Simulation summary

Crystal	Symmetry	Case	Method	Result
Hf3N2O3	Cmc2_1, no. 36	-	LMBJ	calculated widest gap near the Fermi level 4.638 eV; calculated gap between filled and empty levels 4.638 eV
BiAg2O3	Pnn2, no. 34	point defect P_O (site 1 of 3), 1-in-12 replacement	PBEsol	substitution energy 1.96 eV